amorphous In-Ga-Zn oxide (In:Ga:Zn = 1:1:4), O atom (bonded to 2 In and 2 Zn; 3.27 Å from the defect) at an O vacancy (charge +2; the missing O was bonded to 2 In and 2 Zn; nearest metals Zn at 2.4 Å, In at 2.4 Å, In at 2.4 Å, Zn at 2.9 Å and Zn at 3.4 Å) by r2SCAN meta-GGA (remark: not checked against measurements; a learned potential made the glass; without the cell's charged background, about 0.2 eV higher per unit of positive charge; with the core hole its sign may differ) -> initial-state oxygen 1s core-electron binding energy minus its mean value in the film without defects 0.33 eV, initial-state O 1s core-level shift (CLS) from the same atom's binding energy in the pristine structure 0.19 eV